Task: estimate the rMS-RPBEl result for triclinic MoWP2O8F2 [P-1] (remark: doubtful: it includes the strain energy of another functional's geometry).
Answer: ΔH_mix relative to WPO4F (C2/c) and MoPO4F (C2/c) -59.19 meV atom⁻¹